Calculated properties

When zirconium platinum sulfide (ZrPtS$_4$) [P2/m] (+2% [010] uniaxial strain, lateral dimensions fixed) is calculated with PET-OMAD-S+D3(BJ) (machine-learned potential), the strain-induced change in total energy is 3.762 meV per atom and the uniaxial stress (tension positive) is 3.177 GPa.
When cubic K3ScF6 [Fm-3m] is calculated with DFT (PBEsol), the V/N is 17.8 Å^3/atom.